Calculated properties

YVB4 (P6/mmm, No. 191)
functional: r²SCAN
formation energy: -0.71 eV/atom

La3RhNTe (P21/m, No. 11)
functional: r2SCAN+rVV10
formation energy: -1.32 eV/atom

K5USe5 (C2/m, No. 12)
functional: r2SCAN+rVV10
formation energy: -1.40 eV/atom

Cs2Ti2O5 (C2/m)
functional: r²SCAN
formation energy: -2.90 eV/atom

Y2Pt5Cu5 (Pmmm)
functional: r²SCAN
formation energy: -0.64 eV/atom

PuBrCl2 (Cc, No. 9)
functional: r2SCAN+U
formation energy: -2.25 eV/atom

CsEr6CI12 (R-3, No. 148)
functional: r2SCAN+rVV10
formation energy: -1.48 eV/atom

CsRbCd2Sb2 (P-3m1)
functional: r2SCAN+rVV10
formation energy: -0.51 eV/atom

PdAu6In2 (C2/m, No. 12)
functional: r²SCAN
formation energy: -0.20 eV/atom

C8H7N3 (P21/c, No. 14)
functional: r2SCAN+rVV10
formation energy: 0.03 eV/atom

Y3ScNi8 (R3m, No. 160)
functional: r²SCAN
formation energy: -0.39 eV/atom

Ba3Au4Ga2 (C2/m, No. 12)
functional: r²SCAN
formation energy: -0.71 eV/atom